Calculated properties

Calculations on orthorhombic VMn2B3 (Cmcm, #63) with r2SCAN meta-GGA yield a V/N of 8.7 Å3/atom.

With DFT (PBE), we obtain for tetragonal TmScPt6B2 (P4mm, #99) a V/N of 15.6 Å3/atom.

With r2SCAN meta-GGA, we obtain for Li2RuO3 (C2/m) a V/N of 8.7 Å3/atom.

With r2SCAN meta-GGA, we obtain for tetragonal NiMnTe (P4/nmm, #129) a V/N of 17.7 Å3/atom.

With r2SCAN meta-GGA, we obtain for tetragonal NaBa2ZrN3 (P4/nmm, #129) a V/N of 18.9 Å3/atom.

With r2SCAN meta-GGA, we obtain for hexagonal CaNi3Si2 (P6/mmm, #191) a V/N of 13.8 Å3/atom.

With r2SCAN+rVV10, we obtain for monoclinic Ag3HgCl6 (P2_1/c, #14) a V/N of 22.9 Å3/atom.

Calculations on tetragonal LaCrOSe (P4/nmm, #129) with r2SCAN meta-GGA yield a V/N of 19.1 Å3/atom.